First-principles data

Calculations on monoclinic SnPb$_{5}$S$_{2}$Te$_{4}$ [Pm] with r2SCAN yield a unit-cell parameter a of 7.719 angstrom, a b lattice parameter of 4.476 angstrom and a unit cell dimension c of 11.08 angstrom. Calculations on hexagonal AlPdLu [P-62m] with MACE-MPA-0 (machine-learned potential) (remark: doubtful: it relaxed to a cell whose proportions differ from the given one's by over 8%) yield an average volume per atom of 19 Å³ per atom. With r2SCAN, we obtain for an Ag$_{\mathrm{Ir}}$ center in rhombohedral IrCa$_{4}$O$_{6}$ [R-3c] (1 out of 4) a calculated energy gap between occupied and unoccupied states of 0.000 eV. With PBEsol, we obtain for Ga substituting for B (9-fold site) in V2MoB4 [Immm] (1 in 20) (remark: doubtful: it relaxed to a cell whose proportions differ from the given one's by over 8%) an electronic density of states near the Fermi level (within about 0.4 eV) of 0.424 states/eV per atom. With r²SCAN+SOC, we obtain for a (11-20) slab of trigonal ZrHf$_{2}$C$_{2}$N [P3m1] (9.8 Å slab) (remark: doubtful: it includes the strain energy of another functional's geometry) a surface energy γ of 3.5 J/m². Calculations on a sheet of Bi2Sb2Se3Te3 [P2/m] (1 layer) with r²SCAN+D3(BJ) yield an energy of cleavage of 0.3 J/m². With rVV10, we obtain for a neutral V$_{\mathrm{Se}}$ center (site 4 of 4) in hexagonal CrTa$_{3}$Se$_{8}$ [P-6m2] (36 atoms/cell) (remark: not the ground state) a mean radial displacement of the defect's first coordination shell (positive outward) of 0.449 angstrom and a max. displacement of host atoms of 1.645 angstrom. Calculations on a (100) film of MgRh2Zn2 (about 14 Å thick (on the ordered crystal's own axes), with Al for the outermost Zn) with r2SCAN yield an electron work function of 4.3 eV. Calculations on tetragonal Sc$_{2}$BaAs$_{2}$ [I4/mmm] with PBEsol yield an electronic density of states near the Fermi level (within about 0.2 eV) of 0.998 states/eV per atom, a Hill-averaged shear modulus G$_{H}$ of 24.79 GPa, a Hill-averaged Young's modulus of 62.84 GPa, a C$_{11}$ of 91.27 GPa, a C$_{12}$ of 29.87 GPa and a C$_{13}$ of 26.42 GPa. With BEEF-vdW, we obtain for cubic ZnSc$_{2}$Mg [Fm-3m] an average volume per atom of 21 Å³ per atom. Calculations on a neutral Pd$_{\mathrm{Cu}}$ center (site 2 of 2) in orthorhombic SnPdCu$_{2}$ [Pmn2$_{1}$] (relative to the pure elements, supercell of 32 atoms) with HSE06 (remark: doubtful: it includes the strain energy of another functional's geometry) yield an E$_{f}$ of -0.8 eV. Calculations on a (311) slab of silicon-I (d$_{slab}$ = 9.8 Å, hydrogen termination) with PBEsol yield an ionization energy of 5.0 eV. With r2SCAN, we obtain for a neutral V$_{\mathrm{Mo}}$ center in tetragonal CuRh$_{2}$Mo [I4/mmm] (32 atoms/cell) an electronic density of states near the Fermi level (within about 0.4 eV) of 0.719 states/eV per atom. Calculations on a neutral H vacancy in a sheet of LaHI2 (64-atom cell) with HSEsol yield a calculated max. energy gap near E$_{F}$ of 2.524 eV, a calculated energy gap between occupied and unoccupied states of 1.190 eV, a net spin magnetisation per cell of 1 μ_B and a largest local magnetic moment (spin contribution) of 0.114 μ_B. Calculations on rhombohedral HgSnCs$_{2}$Br$_{6}$ [R-3] with r2SCAN yield a calculated band gap E$_{g}$ of 0.3 eV. Calculations on a Ni$_{\mathrm{Ga}}$ center in orthorhombic Ga$_{2}$SiO$_{5}$ [Cmcm] (dopant: Ni, 25%) with GW (G0W0 from r²SCAN) (remark: doubtful) yield a calculated max. energy gap near E$_{F}$ of 1.730 eV. Calculations on a (11-20) slab of rhombohedral AuLaO [R-3m] (10.1 Å slab) with LDA yield an ionization energy of 4.1 eV. With MS-PBEl, we obtain for a neutral V$_{\mathrm{Si}}$ center (site 2 of 2) in orthorhombic NiZr$_{2}$Si$_{3}$ [Fmmm] (relative to the pure elements, supercell of 24 atoms) (remark: doubtful: it includes the strain energy of another functional's geometry) an E$_{f}$ of 1.8 eV. With r2SCAN, we obtain for N substituting for O (site 1 of 3) in LaMoO4F [C2/m] (1 in 16) a unit-cell parameter a of 9.989 angstrom, a b lattice parameter of 7.647 angstrom, a unit cell dimension c of 7.159 angstrom, a mean separation between the doped site and its nearest neighbour (NN) of 1.816 angstrom and a ΔV/V (per-atom volumes) of 0.437 %. With r2SCAN, we obtain for tetragonal ZnWNb$_{6}$ [I4/mmm] an electronic density of states near the Fermi level (within about 0.4 eV) of 0.960 states/eV per atom. Calculations on a (100) slab of monoclinic Ni$_{4}$Pt$_{2}$Co [C2/m] (8.4 Å slab) with PBEsol yield an avg. NN distance r$_{NN}$ of 2.466 angstrom, an extent of the slab's atomic coordinates along the surface normal of 7.646 angstrom and a shortest interatomic contact of 2.438 angstrom. With PBEsol, we obtain for a (100) slab of orthorhombic Ag$_{2}$GeS$_{2}$Se [Cmc2$_{1}$] (11.8 Å slab) an electron affinity χ of 4.3 eV. With LDA, we obtain for the (001) surface of NiHfAs2 [Pnma] (6.5 Å film) an electronic density of states near the Fermi level (within about 0.2 eV) of 0.606 states/eV per atom. Calculations on a (101) slab of tetragonal Mg$_{3}$Sr$_{4}$ [I4/mmm] (8.1 Å slab) with r²SCAN+D3(BJ)-ATM+SOC yield an electronic density of states near the Fermi level (within about 0.2 eV) of 0.961 states/eV per atom. With HISS, we obtain for a (100) slab of tetragonal CuRhScSi$_{2}$ [I-4m2] (5.7 Å slab) an electronic density of states near the Fermi level (within about 0.2 eV) of 0.603 states/eV per atom. With LDA, we obtain for a (010) slab of orthorhombic FeGeOS [P2$_{1}$2$_{1}$2$_{1}$] (3.6 Å slab) an ionization energy of 4.6 eV. Calculations on a neutral Sr vacancy (12-fold site) in Ba5Sr5Mg2 [C2/m] (36-atom cell) with PBEsol yield an electronic density of states near the Fermi level (within about 0.4 eV) of 1.417 states/eV per atom. With vdW-DF3-opt2, we obtain for the (100) surface of SrNiAgGe [P4/nmm] (7.9 Å film) an electronic density of states near the Fermi level (within about 0.2 eV) of 0.520 states/eV per atom. With r²SCAN+rVV10, we obtain for a (311) slab of cubic dinickel boride (Ni$_{2}$B) [Fm-3m] (8.7 Å slab) a calculated band gap E$_{g}$ of 0.0 eV. In the lab, bulk Ni2B (I4/mcm) shows a band gap of 0 eV (metallic, no gap). With r²SCAN+SOC, we obtain for a neutral Sn$_{\mathrm{V}}$ center in tetragonal SnV$_{4}$Ta$_{3}$ [P4/mmm] (32 atoms/cell) an electronic density of states near the Fermi level (within about 0.4 eV) of 1.025 states/eV per atom. With SevenNet-l3i5 (machine-learned potential), we obtain for trigonal Ni$_{2}$LaMgAs$_{2}$ [P-3m1] an average volume per atom of 18 Å³ per atom. With PET-OMat-S (machine-learned potential), we obtain for hexagonal Ni$_{3}$Mg$_{2}$As [P6$_{3}$/mmc] a bulk modulus K of 113 GPa.